Simulation summary

- AgCu3Ga2 (space group P3m1), on the lattice of AgCu3Al2: GGA-PBEsol resistivity ρ at 300 K 7.3 micro-ohm cm
- MoNi3 (space group Pmmm): GGA-PBEsol resistivity ρ at 300 K 15.5 micro-ohm cm